Computed values

r²SCAN gives YPt4In (C2/m, No. 12) a calculated band gap of 0.00 eV.
In the lab, As2Se3 (amorphous) shows an optical gap of 1.76 eV (Tauc plot). HSE predicts that As2Se3 (arsenic triselenide) (Pbcn, No. 60) has a calculated band gap of 2.26 eV.
r2SCAN+rVV10 predicts that SnOS (P-1) has a calculated band gap of 1.45 eV.
Measurements on AgI (F-43m) find a band gap of 2.8 eV (zincblende). HSE gives AgI (silver iodide) (F-43m, No. 216) a calculated band gap of 2.50 eV.
r²SCAN predicts that Ga7C (Cm, No. 8) has a calculated band gap of 0.00 eV.
GW (G₀W₀@r2SCAN) predicts that K3LiGe4 (Pnma) (start: r²SCAN) has a calculated band gap of 2.14 eV.
HSE predicts that B3O3N (P63/m, No. 176) has a calculated band gap of 5.91 eV.
HSE predicts that K2GeH6 (Fm-3m, No. 225) has a calculated band gap of 1.94 eV.